First-principles data

K<sub>2</sub>MgO<sub>4</sub>Pb in #10 / r²SCAN / effective mass of electrons 0.39 m_e
Au<sub>2</sub>BaGeSe<sub>4</sub> in #23 / r2SCAN+rVV10 / effective mass of electrons 0.47 m_e
AmCKO<sub>5</sub> in #194 / r²SCAN / effective mass of electrons 19.00 m_e
Mn(H2SO4)2(HSO4)2 in P21/c / r2SCAN+U+rVV10 / effective mass of electrons 0.55 m_e
Pm<sub>2</sub>Se<sub>6</sub>Tl<sub>3</sub>Tm in #12 / r2SCAN+rVV10 / effective mass of electrons 0.83 m_e
Ca<sub>3</sub>IrNaO<sub>6</sub> in #167 / r²SCAN / effective mass of electrons 6.50 m_e
CdHfTeO6 in P-31c / r²SCAN / effective mass of electrons 0.40 m_e
Cl<sub>8</sub>PuSrTl<sub>2</sub> in #10 / r2SCAN+rVV10 / effective mass of electrons 15.00 m_e
BiI<sub>5</sub>K<sub>2</sub>O<sub>15</sub> in #39 / r²SCAN / effective mass of electrons 1.90 m_e
Li<sub>4</sub>MgO<sub>6</sub>Te in #5 / r²SCAN / effective mass of electrons 0.68 m_e
Na<sub>3</sub>O<sub>6</sub>Sr<sub>2</sub>Ta in #12 / r²SCAN / effective mass of electrons 0.54 m_e
Cl<sub>3</sub>CsMg in #194 / r2SCAN+rVV10 / effective mass of electrons 0.38 m_e
F<sub>8</sub>SrY<sub>2</sub> in #123 / r²SCAN / effective mass of electrons 0.95 m_e
F<sub>5</sub>KS in #62 / r²SCAN / effective mass of electrons 1.40 m_e
GeMgNiO<sub>4</sub> in #74 / r2SCAN+U / effective mass of electrons 0.36 m_e
O<sub>2</sub>ScSeY in #11 / r²SCAN / effective mass of electrons 0.80 m_e
CaCr<sub>2</sub>La<sub>2</sub>O<sub>12</sub>Ti<sub>2</sub> in #5 / r2SCAN+U / effective mass of electrons 0.87 m_e
CuNbS<sub>3</sub> in #62 / r²SCAN / effective mass of electrons 1.80 m_e
C<sub>32</sub>H<sub>22</sub>CuF<sub>2</sub>N<sub>6</sub>S<sub>4</sub> in #12 / r2SCAN+rVV10 / effective mass of electrons 39.00 m_e
Mo<sub>3</sub>S<sub>4</sub>Se<sub>4</sub>W in #156 / r2SCAN+rVV10 / effective mass of electrons 0.64 m_e
AcPrS<sub>3</sub> in #62 / r2SCAN+rVV10 / effective mass of electrons 0.45 m_e
BaFeH<sub>8</sub>Mg<sub>2</sub> in #164 / r²SCAN / effective mass of electrons 0.79 m_e
Ag<sub>2</sub>Cl<sub>2</sub>HgS in #36 / r2SCAN+rVV10 / effective mass of electrons 0.36 m_e
BrCl<sub>2</sub>Cs<sub>2</sub>ISn in #107 / r2SCAN+rVV10 / effective mass of electrons 0.36 m_e